## vanadium manganese gallium carbide V3MnGa2C2 in P3m1, trigonal, point defect Va_C^× (next to 6 V), 32-atom cell
PBEsol results
density of electronic states g(E) within roughly 0.4 eV on either side of the Fermi level: 0.761 states/eV per atom
spin polarisation near the Fermi level: 10.90 %
largest atomic spin magnetic moment: 1.363 μB

## intermetallic CoCuIn2 in P6/mmm, hexagonal
r2SCAN results
density of electronic states g(E) within roughly 0.4 eV on either side of the Fermi level: 0.360 states/eV per atom
spin polarisation near the Fermi level: -25.31 %
largest atomic spin magnetic moment: 1.646 μB

## niobium gallium carbide MAX phase in P63/mmc, hexagonal, point defect Pt_Ga, 1 in 8
rev-vdW-DF2 results
density of electronic states g(E) within roughly 0.4 eV on either side of the Fermi level: 0.407 states/eV per atom

## magnesium iron aluminum silicide Mg3FeAl9Si5 in P31m, trigonal
r²SCAN+SOC results
density of electronic states g(E) within roughly 0.4 eV on either side of the Fermi level: 0.215 states/eV per atom